Relaxed structures from a DFT study of these cases:
- Hf in place of one Si atom in the top plane of the Co/Si-terminated CoSi2(110) surface
- Hf in place of one Si atom 1.9 Å below the Co/Si-terminated CoSi2(110) surface
- Hf in place of one Si atom 3.8 Å below the Co/Si-terminated CoSi2(110) surface

They can include metastable forms, forms that only their symmetry keeps from distorting, and reference structures, such as a clean host or a free molecule. Many lattices were held, and may come from another functional. Learned potentials proposed many of the starting structures, and made any amorphous part.

A slab (24 Co, 1 Hf and 47 Si atoms), relaxed in rev-vdW-DF2 with the first 24 atoms held:
72
Lattice="9.2596 0 0 -3.0865 8.73 0 0 0 23" pbc="T T F"
Si 0.772 1.091 5.5
Co 3.086 1.091 5.5
Si 5.401 1.091 5.5
Co 0 3.274 5.5
Si 2.315 3.274 5.5
Si 6.945 3.274 5.5
Si -0.772 5.456 5.5
Si 3.858 5.456 5.5
Co 6.173 5.456 5.5
Si 0.772 7.639 5.5
Co 3.086 7.639 5.5
Si 5.402 7.639 5.5
Co 0 0 7.39
Si 2.315 0 7.39
Si 6.945 0 7.39
Si -0.772 2.183 7.39
Si 3.858 2.183 7.39
Co 6.173 2.183 7.39
Si 0.772 4.365 7.39
Co 3.087 4.365 7.39
Si 5.401 4.365 7.39
Si -2.315 6.548 7.39
Co 0 6.548 7.39
Si 2.315 6.548 7.39
Si 0.774 1.094 9.281
Co 3.09 1.091 9.272
Si 5.409 1.097 9.295
Co 0.001 3.273 9.298
Si 2.319 3.278 9.291
Si 6.94 3.272 9.292
Si -0.774 5.451 9.28
Si 3.852 5.451 9.293
Co 6.171 5.459 9.27
Si 0.773 7.636 9.283
Co 3.085 7.638 9.287
Si 5.397 7.641 9.285
Si -2.301 6.569 11.14
Si -0.79 8.703 11.133
Si 6.929 0.002 11.189
Co 9.243 0.019 11.176
Si 3.848 2.173 11.172
Co 6.166 2.195 11.203
Si 8.476 2.19 11.191
Si 0.769 4.346 11.215
Co 3.086 4.355 11.193
Si 5.405 4.377 11.165
Co 0.012 6.524 11.166
Si 2.326 6.543 11.188
Co 3.046 1.037 12.981
Co 6.209 5.504 12.986
Si 0.74 1.081 13.119
Si 5.359 1.106 13.104
Co -0.011 3.267 13.132
Si 2.341 3.261 13.114
Si 6.909 3.302 13.116
Si -0.731 5.476 13.135
Si 3.893 5.462 13.082
Si 0.782 7.624 13.06
Co 3.085 7.639 13.074
Si 5.401 7.658 13.095
Co 0.058 6.613 14.941
Si 2.246 0.031 14.967
Co 9.177 0.006 14.951
Si 6.839 0.064 14.974
Si 3.665 2.011 15.003
Si 8.29 2.129 14.969
Co 5.956 2.292 14.973
Co 3.334 4.26 14.953
Si 5.6 4.577 15.015
Si 2.388 6.465 14.957
Si -2.253 6.563 14.971
Hf 0.802 4.241 15.259

A slab (24 Co, 1 Hf and 47 Si atoms), relaxed in rev-vdW-DF2 with the first 24 atoms held:
72
Lattice="9.2596 0 0 -3.0865 8.73 0 0 0 23" pbc="T T F"
Si 0.772 1.091 5.5
Co 3.086 1.091 5.5
Si 5.401 1.091 5.5
Co 0 3.274 5.5
Si 2.315 3.274 5.5
Si 6.945 3.274 5.5
Si -0.772 5.456 5.5
Si 3.858 5.456 5.5
Co 6.173 5.456 5.5
Si 0.772 7.639 5.5
Co 3.086 7.639 5.5
Si 5.402 7.639 5.5
Co 0 0 7.39
Si 2.315 0 7.39
Si 6.945 0 7.39
Si -0.772 2.183 7.39
Si 3.858 2.183 7.39
Co 6.173 2.183 7.39
Si 0.772 4.365 7.39
Co 3.087 4.365 7.39
Si 5.401 4.365 7.39
Si -2.315 6.548 7.39
Co 0 6.548 7.39
Si 2.315 6.548 7.39
Si 0.773 1.087 9.288
Co 3.089 1.087 9.299
Si 5.404 1.09 9.289
Co -0.002 3.267 9.312
Si 2.314 3.267 9.275
Si 6.947 3.271 9.289
Si -0.771 5.455 9.284
Si 3.859 5.454 9.28
Co 6.175 5.459 9.271
Si 0.77 7.636 9.287
Co 3.089 7.638 9.264
Si 5.404 7.646 9.288
Si 5.399 4.358 11.145
Si 2.31 6.54 11.135
Co -0.002 0.015 11.184
Si 2.329 0.001 11.211
Si -0.749 2.22 11.25
Si 3.847 2.153 11.219
Co 6.183 2.18 11.183
Si 0.76 4.345 11.218
Co 3.083 4.354 11.155
Co -0.005 6.537 11.173
Si 6.942 6.546 11.164
Si 3.859 8.728 11.151
Si 2.378 3.343 13.048
Co 6.16 5.438 13.023
Co 3.076 7.625 12.992
Si 0.725 1.031 13.067
Co 3.034 1.081 13.136
Si 5.371 1.055 13.055
Si 6.959 3.265 13.08
Si -0.783 5.431 13.06
Si 3.855 5.466 13.059
Si 0.77 7.617 13.087
Si 5.404 7.636 13.104
Co 0.053 3.299 13.207
Co 6.126 2.129 14.874
Si 5.369 4.328 14.903
Co 3.098 4.396 14.948
Co 0.09 6.425 14.896
Si -2.289 6.521 14.895
Si 3.872 8.658 14.929
Si 8.27 2.172 15.042
Si 2.415 6.569 14.985
Co -3.034 8.711 14.982
Si 3.983 2.108 15.106
Si -0.663 8.537 15.071
Hf 1.494 2.33 15.35

A slab (24 Co, 1 Hf and 47 Si atoms), relaxed in rev-vdW-DF2 with the first 24 atoms held:
72
Lattice="9.2596 0 0 -3.0865 8.73 0 0 0 23" pbc="T T F"
Si 0.772 1.091 5.5
Co 3.086 1.091 5.5
Si 5.401 1.091 5.5
Co 0 3.274 5.5
Si 2.315 3.274 5.5
Si 6.945 3.274 5.5
Si -0.772 5.456 5.5
Si 3.858 5.456 5.5
Co 6.173 5.456 5.5
Si 0.772 7.639 5.5
Co 3.086 7.639 5.5
Si 5.402 7.639 5.5
Co 0 0 7.39
Si 2.315 0 7.39
Si 6.945 0 7.39
Si -0.772 2.183 7.39
Si 3.858 2.183 7.39
Co 6.173 2.183 7.39
Si 0.772 4.365 7.39
Co 3.087 4.365 7.39
Si 5.401 4.365 7.39
Si -2.315 6.548 7.39
Co 0 6.548 7.39
Si 2.315 6.548 7.39
Si 0.763 1.079 9.302
Co 3.079 1.09 9.276
Si 5.398 1.099 9.291
Co 0.001 3.267 9.275
Si 2.317 3.277 9.291
Si 6.941 3.254 9.304
Co 6.179 5.439 9.286
Si -0.763 5.455 9.291
Si 3.858 5.456 9.287
Si 0.754 7.628 9.305
Co 3.069 7.639 9.286
Si 5.38 7.608 9.255
Co 6.131 8.671 11.147
Si 3.847 2.2 11.161
Co 6.152 2.171 11.211
Si 8.471 2.192 11.167
Si 0.792 4.361 11.161
Co 3.103 4.388 11.176
Si 5.414 4.364 11.197
Co -0.003 6.524 11.211
Si 6.944 6.53 11.184
Si 2.31 6.559 11.197
Si -0.757 8.717 11.167
Si 3.842 8.723 11.185
Co 3.199 1.1 13.039
Co -0.029 3.383 13.039
Si 2.364 3.345 13.131
Si 6.947 3.256 13.147
Si 3.853 5.448 13.122
Co 6.178 5.45 13.08
Si 0.753 7.635 13.147
Co 3.078 7.642 13.083
Hf 0.774 1.096 13.207
Si 5.483 1.124 13.181
Si -0.769 5.545 13.181
Si 5.373 7.598 13.15
Si 6.956 0.024 14.973
Si 3.822 2.147 15.001
Si 0.751 4.318 15.003
Co 3.105 4.389 15.03
Si 5.397 4.382 14.956
Si 2.329 6.546 14.954
Si -2.299 6.563 14.975
Si 2.443 0.015 15.129
Co 6.17 2.222 15.054
Si -0.799 2.31 15.131
Co 0.037 6.557 15.054
Co 6.144 8.688 15.159

A slab (24 Co, 1 Hf and 47 Si atoms), relaxed in rev-vdW-DF2 with the first 24 atoms held:
72
Lattice="9.2596 0 0 -3.0865 8.73 0 0 0 23" pbc="T T F"
Si 0.772 1.091 5.5
Co 3.086 1.091 5.5
Si 5.401 1.091 5.5
Co 0 3.274 5.5
Si 2.315 3.274 5.5
Si 6.945 3.274 5.5
Si -0.772 5.456 5.5
Si 3.858 5.456 5.5
Co 6.173 5.456 5.5
Si 0.772 7.639 5.5
Co 3.086 7.639 5.5
Si 5.402 7.639 5.5
Co 0 0 7.39
Si 2.315 0 7.39
Si 6.945 0 7.39
Si -0.772 2.183 7.39
Si 3.858 2.183 7.39
Co 6.173 2.183 7.39
Si 0.772 4.365 7.39
Co 3.087 4.365 7.39
Si 5.401 4.365 7.39
Si -2.315 6.548 7.39
Co 0 6.548 7.39
Si 2.315 6.548 7.39
Si 0.771 1.078 9.306
Co 3.099 1.109 9.275
Si 5.411 1.098 9.3
Co 0.002 3.267 9.282
Si 2.318 3.285 9.3
Si 6.929 3.26 9.305
Si 3.85 5.437 9.305
Co 6.151 5.426 9.283
Si -0.739 5.455 9.284
Si 0.759 7.634 9.306
Co 3.08 7.638 9.282
Si 5.389 7.67 9.284
Si 2.366 0.073 11.207
Si 3.847 2.167 11.211
Co 6.153 2.166 11.228
Si 8.442 2.273 11.181
Co 3.077 4.341 11.227
Si 5.373 4.325 11.239
Si 0.766 4.356 11.197
Si 2.415 6.535 11.181
Si 3.851 8.722 11.197
Co -0.024 0.117 11.255
Hf -2.301 6.567 11.3
Co 0.118 6.564 11.256
Co 3.099 1.11 13.102
Co -0.004 3.243 13.065
Co 3.057 7.625 13.065
Si 0.783 1.073 13.21
Si 5.407 1.091 13.171
Si 6.934 3.217 13.178
Si 2.312 3.28 13.171
Si -0.692 5.431 13.234
Si 3.807 5.428 13.178
Si 0.749 7.645 13.211
Si 5.35 7.706 13.233
Co 6.128 5.394 13.273
Si -2.254 6.635 14.943
Si -0.76 2.236 15.037
Si 5.295 4.216 15.017
Si 0.703 4.304 15.041
Si 2.36 6.577 15.037
Si 3.821 8.645 15.041
Co -0.007 0.031 15.084
Si 2.35 0.052 15.063
Si 3.826 2.138 15.053
Co 6.181 2.123 15.056
Co 3.026 4.353 15.056
Co 0.029 6.553 15.085
